First-principles data

PBEsol predicts that the band of the Si-O stretch of OH bonded to Si (mixed with the bend of OH bonded to Si; motion of the slab's own bonds; 4 modes per cell) at the reacting site before the step O-H* + InMe3 → O-InMe2* + CH4 on α-cristobalite SiO$_{2}$(101) surface with 4.9 single silanol groups per nm² (1.6 nm² per periodic cell) has a mean bond distance of the stretching bonds of 1.641 Å.
r²SCAN+rVV10 predicts that the band of the symmetric B-H stretch of BH2 bonded to Ge and Si (one mode per cell) at the reacting site after the step B2H6(g) → BH3* + BH3(g) (at the two atoms of one dimer (bare Si and bare Ge)) on Si(001)-(2×1) slab with the remaining surface sites passivated by hydrogen (2.4 nm² per periodic cell) (remark: the product may have lower forms) has a mean bond distance of the stretching bonds of 1.196 Å and an axial component of the bond's Cartesian interatomic force constant of 21.5 eV/Å².
r²SCAN+rVV10 gives the band of the O-H stretch of hydrogen-bonded OH bonded to two Hf (one mode per cell) at the reacting site before the step O-H* + SiMe2(NMe2)2 → O-SiMe2(NMe2)* + HNMe2 on hydroxylated monoclinic HfO$_{2}$($\bar{1}$11) slab carrying 2.3 bridging and 2.3 terminal OH groups per square nanometer (1.3 nm² per periodic cell) a mean bond distance of the stretching bonds of 0.997 Å, an axial component of the bond's Cartesian interatomic force constant of 34.0 eV/Å² and a hydrogen-bonding distance r(H···O) of 1.73 Å.
PBEsol gives the band of the C-H stretch of CH3 bonded to N (mixed with the symmetric C-H stretch of CH3 bonded to N; the 3rd highest in wavenumber of 3 such; 2 modes per cell) at the reacting site after the step N-H* + Hf(NMe2)4 → N-Hf(NMe2)3* + HNMe2 on β-Si3N4(0001) with 6.0 NH2 and 6.0 NH per nm² (1.5 nm² cell) (remark: the product may have lower forms) a mean bond distance of the stretching bonds of 1.117 Å.
rev-vdW-DF2 predicts that the band of the O-H stretch of OH bonded to two Zr (the higher in wavenumber of 2 such; one mode per cell) at the reacting site after the step O-H* + MoO2Cl2 → O-MoO2Cl* + HCl on hydroxylated monoclinic ZrO2(-111), with 4.5 bridging OH per nm² (1.3 nm² cell) (remark: the product may have lower forms) has a mean bond distance of the stretching bonds of 0.971 Å.
PBEsol predicts that the band of the Ga-O stretch of OH bonded to Ga (mixed with the motion of the slab's own bonds; 6 modes per cell) on GaAs(110) fully covered with Ga–OH and As–H groups (one adsorbate per top-layer Ga or As) (1.4 nm² per periodic cell) has a mean bond distance of the stretching bonds of 1.820 Å.
rev-vdW-DF2 gives the band of the O-H stretch of hydrogen-bonded OH bonded to two Ga (the highest in wavenumber of 4 such; 2 modes per cell) on hydroxylated β-Ga2O3(010), with 5.8 terminal OH and 5.8 bridging OH per nm² (1.4 nm² cell) a mean bond distance of the stretching bonds of 0.990 Å.
PBEsol predicts that the band of the Ge-O stretch of OH bonded to Ge (4 modes per cell) on Ge(100)-(2×1), with one OH and one H on each dimer, and every OH on the same side of the row (1.3 nm² cell) has a mean bond distance of the stretching bonds of 1.807 Å.
PBEsol gives the band of the antisymmetric Al-N stretch of NH bonded to three Al (mixed with the skeletal bend at NH bonded to three Al; skeletal bend at Al bonded to four N; 9 modes per cell) on AlN(10-10), with one NH2 on each top Al and one H on each top N (0.9 nm² cell) a mean bond distance of the stretching bonds of 1.894 Å.
r²SCAN+rVV10 gives the band of the O-H stretch of OH bonded to two Al (the higher in wavenumber of 2 such; 2 modes per cell) at the reacting site before the step O-H* + Hf(OMe)4 → O-Hf(OMe)3* + MeOH on hydroxyl-terminated α-Al$_{2}$O$_{3}$(0001) (15.3 μ-OH/nm²) (1.4 nm² per periodic cell) a mean bond distance of the stretching bonds of 0.957 Å and an axial component of the bond's Cartesian interatomic force constant of 51.1 eV/Å².
r²SCAN+rVV10 gives the band of the N-C stretch of C bonded to two C and N (mixed with the skeletal bend at C bonded to two C and N; C-C stretch of CH bonded to two C; one mode per cell) at the reacting site after the step aniline → NHPh* + H* (aniline dissociates at a bond to H) on bare Cu(111) surface (0.9 nm² per periodic cell) (remark: the product may have lower forms) a mean bond distance of the stretching bonds of 1.404 Å, an axial component of the bond's Cartesian interatomic force constant of 23.3 eV/Å² and a relative weight of the specified vibration in the band of 40 %.
r²SCAN+rVV10 gives the band of the antisymmetric Ga-N stretch of NH bonded to three Ga (mixed with the skeletal bend at NH bonded to three Ga; skeletal bend at Ga bonded to three N and O; 11 modes per cell) on GaN(10-10), with one OH on each top Ga and one H on each top N (1.0 nm² cell) a mean bond distance of the stretching bonds of 1.946 Å and an axial component of the bond's Cartesian interatomic force constant of 8.9 eV/Å².
r²SCAN+rVV10 gives the band of the symmetric C-H stretch of CH3 bonded to Si (3 modes per cell) at the reacting site after the step O-H* + SiMe3(NMe2) → O-SiMe3* + HNMe2 on (0001)-oriented SiC (4H polytype) with one OH bonded to each uppermost silicon atom (1.0 nm² per periodic cell) (remark: an idealized termination; the product may have lower forms) a mean bond distance of the stretching bonds of 1.094 Å and an axial component of the bond's Cartesian interatomic force constant of 30.0 eV/Å².
PBEsol predicts that the band of the symmetric Mo-O stretch of O bonded to Mo and Ru (one mode per cell) at the reacting site after the step MoO2Cl2 → MoO2Cl* + Cl* on bare Ru(0001) surface (1.0 nm² per periodic cell) (remark: the product may have lower forms) has a mean bond distance of the stretching bonds of 1.782 Å.
rev-vdW-DF2 gives the band of the antisymmetric Si-C stretch of CH3 bonded to Si (mixed with the rock of CH3 bonded to Si; one mode per cell) at the reacting site after the step O-H* + SiMe3(NMe2) → O-SiMe3* + HNMe2 on hydroxyl-covered wurtzite-type ZnO(0001) with 5.6 bridged OH groups per nm² (1.1 nm² per periodic cell) (remark: the slab has an unscreened polarization field; the product may have lower forms) a mean bond distance of the stretching bonds of 1.889 Å.